Simulation summary

| compound | space group | case | functional | P-wave modulus M as provided to AMSET [GPa] |
|---|---|---|---|---|
| tetragonal Zn<sub>2</sub>AuGaTe<sub>4</sub> | I-42m, No. 121 | temperature: 600, bands: hse06, carriers: holes, doping: 19 | strained cells' stresses (r2SCAN) | 83 |
| monoclinic SnGeSe<sub>2</sub> | P2<sub>1</sub>/c, No. 14 | temperature: 600, bands: hse06, carriers: electrons, doping: 19 | strained cells' stresses (r2SCAN+rVV10) | 57 |
| cubic LiTiPtIn | F-43m, No. 216 | temperature: 600, bands: hse06, carriers: holes, doping: 19 | strained cells' stresses (r2SCAN) | 219 |
| anti-bixbyite Mg<sub>3</sub>N<sub>2</sub> | - | - | strained cells' stresses (r2SCAN) | 233 |
| cubic Ca<sub>6</sub>Sn<sub>2</sub>NF | Fm-3m, No. 225 | - | strained cells' stresses (r2SCAN) | 108 |
| orthorhombic SrNb<sub>2</sub>O<sub>4</sub> | Pbcm, No. 57 | - | strained cells' stresses (r2SCAN) | 268 |
| orthorhombic B<sub>2</sub>O<sub>3</sub> | Pbcn, No. 60 | temperature: 300, bands: hse06, carriers: electrons, doping: 19 | strained cells' stresses (r2SCAN) | 392 |
| hexagonal KSnSb | P6<sub>3</sub>mc, No. 186 | temperature: 300, bands: hse06, carriers: electrons, doping: 19 | strained cells' stresses (r2SCAN+rVV10) | 47 |
| KTl6In7S14 | R-3 | temperature: 600, bands: hse06, carriers: electrons, doping: 19 | strained cells' stresses (r2SCAN) | 88 |
| rhombohedral GaGe<sub>2</sub>SbTe<sub>6</sub> | R3, No. 146 | temperature: 600, bands: hse06, carriers: holes, doping: 19 | strained cells' stresses (r2SCAN+rVV10) | 47 |
| rhombohedral ScInO<sub>3</sub> | R-3, No. 148 | - | strained cells' stresses (r2SCAN) | 286 |
| Ga4SnO8 | C2/m | - | strained cells' stresses (r2SCAN) | 262 |
| rhombohedral Mg<sub>5</sub>SiSb<sub>2</sub> | R-3m, No. 166 | temperature: 300, bands: hse06, carriers: electrons, doping: 19 | strained cells' stresses (r2SCAN+rVV10) | 90 |
| cubic Be<sub>3</sub>As<sub>2</sub> | Ia-3, No. 206 | temperature: 900, bands: hse06, carriers: holes, doping: 19 | strained cells' stresses (r2SCAN) | 170 |
| rhombohedral Ca<sub>7</sub>Si<sub>2</sub>Bi<sub>2</sub> | R-3m, No. 166 | temperature: 900, bands: hse06, carriers: holes, doping: 19 | strained cells' stresses (r2SCAN) | 63 |
| triclinic NaAlSn<sub>5</sub> | P1, No. 1 | temperature: 900, bands: hse06, carriers: electrons, doping: 19 | strained cells' stresses (r2SCAN+rVV10) | 72 |
| orthorhombic InGa<sub>12</sub>AlN<sub>14</sub> | Pmc2<sub>1</sub>, No. 26 | - | strained cells' stresses (r2SCAN) | 338 |
| orthorhombic TlAgCd<sub>2</sub>Te<sub>4</sub> | Pmn2<sub>1</sub>, No. 31 | temperature: 300, bands: hse06, carriers: electrons, doping: 19 | strained cells' stresses (r2SCAN+rVV10) | 57 |
| Cu3PSe3S | Cm | - | strained cells' stresses (r2SCAN) | 118 |
| hexagonal CsPbAs | P6<sub>3</sub>mc, No. 186 | - | strained cells' stresses (r2SCAN+rVV10) | 43 |
| monoclinic NaInSb<sub>2</sub> | P2<sub>1</sub>, No. 4 | - | strained cells' stresses (r2SCAN+rVV10) | 27 |
| cubic ZnRh<sub>2</sub>Se<sub>4</sub> | Fd-3m, No. 227 | temperature: 600, carriers: electrons, doping: 19 | strained cells' stresses (r2SCAN+rVV10) | 151 |
| BaAgCuSiTe4 | I-4 | temperature: 600, bands: hse06, carriers: holes, doping: 19 | strained cells' stresses (r2SCAN) | 52 |
| monoclinic Ba<sub>2</sub>YAg<sub>5</sub>S<sub>6</sub> | C2/m, No. 12 | - | strained cells' stresses (r2SCAN) | 89 |